{"formula": "8H-ZnS", "sg": "P63mc", "xc": "Boltzmann equation in r²SCAN", "off-diagonal share of the lattice thermal conductivity at 300 K from r2SCAN Boltzmann transport [%]": 1, "lattice thermal conductivity (κxx + κyy + κzz)/3 at 300 K in r2SCAN [W/mK]": 27.1, "max/min LTC anisotropy at 300 K (DFT-r2SCAN + BTE)": 1.25, "worst-direction phonon thermal conductivity kph at 300 K (Boltzmann transport, r2SCAN) [W/mK]": 23.25, "⟨Γ/ω⟩ (phonon BTE, r2SCAN, 300 K) [%]": 1.8, "experiment": "ZnS (zincblende, F-43m): thermal conductivity 26.4 W/(m K) (273 K, mineral)"}
{"formula": "In1 N1 Ti1 Zr1", "sg": "P-3m1", "xc": "r²SCAN", "E_f [eV per atom]": -1.19}
{"formula": "K1 Nb3 S6", "sg": "P-3m1", "case": "wavelength: 555, thickness: 200", "xc": "r²SCAN", "minimum ħω_p over polarizations [eV]": 0.03, "principal plasma energy ratio ħω_p,mid/ħω_p,max": 1, "R at 555 nm [%]": 22, "−ε1/ε2 at 555 nm": 0.00, "CIELAB lightness": 54, "a*": -1}
{"formula": "Nd2 O2 Se3 Ti1", "sg": "C2/m", "xc": "r²SCAN", "mass density [g/cm³]": 5.91, "energy relative to the most stable decomposition products [meV per atom]": 34}
{"formula": "Au1 Ni1 Sr4", "sg": "Pmc21", "case": "wavelength: 633, thickness: 10", "xc": "PBEsol, for the best-conducting or the mean polarisation", "lowest plasmon energy for the most conductive or the average polarisation [eV]": 4.37}
{"formula": "As2 Hg3 S12 W7", "sg": "P1", "xc": "HSE06 with spin-orbit coupling", "offset of the smallest direct gap above the band gap from the HSE06 hybrid functional with spin-orbit interaction [eV]": 0.06, "valley splitting energy at the top of the valence band with the HSE06 hybrid functional [meV]": 511}
{"formula": "Mo2 Sn1 Ta4 Zn1", "sg": "Pmmm", "xc": "r²SCAN", "mass density [g/cm³]": 13.30, "atomisation energy per atom [eV per atom]": 5.96, "N(EF) [per eV per atom]": 0.998}
{"formula": "Ba2 Ir1 O6 Ta1", "sg": "Fm-3m", "xc": "HSE06", "theoretical smallest direct band-gap energy Eg,dir [eV]": 3.30}